Simulation summary

Within r2SCAN meta-GGA, CoSbS (space group P213) is found to have a ρ_calc of 7.12 g/cm3, an energy relative to the most stable decomposition products of 21 meV per atom and a cohesive energy of the solid of 3.76 eV per atom. Experiment gives it a density of 7.08 g/cm³ (ullmannite type, 298 K, high-pressure modification, X-ray density).
Within r2SCAN meta-GGA, TiIr (space group Cmcm) is found to have a ρ_calc of 13.04 g/cm3, an energy relative to the most stable decomposition products of 9 meV per atom, a cohesive energy of the solid of 6.85 eV per atom and an electronic density of states at the Fermi level N(E_F) of 0.27 per eV per atom.
trigonal TlAgMgCdSe₄ (space group P3m1) was studied in r2SCAN meta-GGA, where its ρ_calc equals 5.82 g/cm3, its energy relative to the most stable decomposition products equals 145 meV per atom and its cohesive energy of the solid equals 2.77 eV per atom.
tetragonal MgHgS₂ (space group I4̄2d) was studied in r2SCAN+rVV10, where its ρ_calc equals 5.01 g/cm3, its energy relative to the most stable decomposition products equals 55 meV per atom and its cohesive energy of the solid equals 3.09 eV per atom.
monoclinic CoVO₄ (space group C2/m) was studied in r2SCAN+U, where its ρ_calc equals 4.54 g/cm3 and its energy relative to the most stable decomposition products equals 38 meV per atom.
Within r2SCAN meta-GGA, cubic Mg₆AlO₈ (space group Fm3̄m) is found to have a ρ_calc of 3.43 g/cm3, an energy relative to the most stable decomposition products of 111 meV per atom, a cohesive energy of the solid of 5.27 eV per atom and an electronic density of states at the Fermi level N(E_F) of 0.39 per eV per atom.
La2CuN3 (space group Immm) was studied in r2SCAN+rVV10, where its ρ_calc equals 7.12 g/cm3, its cohesive energy of the solid equals 5.45 eV per atom and its electronic density of states at the Fermi level N(E_F) equals 0.481 per eV per atom.
monoclinic LaYbTiN₃ (space group C2/c) was studied in r2SCAN meta-GGA, where its ρ_calc equals 7.27 g/cm3, its energy relative to the most stable decomposition products equals 81 meV per atom and its cohesive energy of the solid equals 5.81 eV per atom.
tetragonal Cu₂AsO₄ (space group I4₁/amd) was studied in r2SCAN meta-GGA, where its ρ_calc equals 5.56 g/cm3, its energy relative to the most stable decomposition products equals 50 meV per atom, its cohesive energy of the solid equals 4.10 eV per atom and its electronic density of states at the Fermi level N(E_F) equals 0.40 per eV per atom.
monoclinic Bi₇Cu₈Ga(P₂Se₆)₈ (space group C2) was studied in HSE06+D3, where its ρ_calc equals 5.68 g/cm3.
Within r2SCAN meta-GGA, Mn3Co20B6 (space group Fm-3m) is found to have a ρ_calc of 8.23 g/cm3, an energy relative to the most stable decomposition products of 44 meV per atom, a cohesive energy of the solid of 5.01 eV per atom and an electronic density of states at the Fermi level N(E_F) of 0.75 per eV per atom.
orthorhombic NaCaSb (space group Pnma) was studied in r2SCAN+rVV10, where its ρ_calc equals 3.57 g/cm3, its energy relative to the most stable decomposition products equals -33 meV per atom and its cohesive energy of the solid equals 3.01 eV per atom.
orthorhombic Li₄Hg₂₉Mn₂Se₃₂ (space group Cmm2) was studied in r2SCAN+rVV10, where its ρ_calc equals 7.56 g/cm3, its energy relative to the most stable decomposition products equals 53 meV per atom, its cohesive energy of the solid equals 2.15 eV per atom and its electronic density of states at the Fermi level N(E_F) equals 0.06 per eV per atom.
Within r2SCAN meta-GGA, triclinic Ba₂CeBiO₆ (space group P1̄) is found to have a ρ_calc of 7.06 g/cm3, an energy relative to the most stable decomposition products of 11 meV per atom and a cohesive energy of the solid of 5.44 eV per atom.
tetragonal Zr₂Co (space group I4/mcm) was studied in r2SCAN meta-GGA, where its ρ_calc equals 7.18 g/cm3, its energy relative to the most stable decomposition products equals 49 meV per atom, its cohesive energy of the solid equals 5.52 eV per atom and its electronic density of states at the Fermi level N(E_F) equals 0.84 per eV per atom.
Within r2SCAN meta-GGA, Y5ThO9 (space group C2/m) is found to have a ρ_calc of 6.39 g/cm3, an energy relative to the most stable decomposition products of 90 meV per atom and a cohesive energy of the solid of 7.24 eV per atom.